Calculated properties

## CrRu2Rh6 (C2/m), +1.2% biaxial strain in the (001) plane
r²SCAN results
average volume per atom: 14 Å^3/atom

## Hg3Ga2O6 (R-3c)
SevenNet-0+D3(BJ) (machine-learned potential) results
average volume per atom: 18 Å^3/atom

## HfCo2Ga (Fm-3m)
PBEsol results
average volume per atom: 13 Å^3/atom

## Au₃Ag₄ (#139)
HSE12s results
average volume per atom: 18 Å^3/atom